First-principles data

DFT (r2SCAN) gives LiGaGe (P63mc) a ΔH$_{f}$ of -0.3 eV atom⁻¹.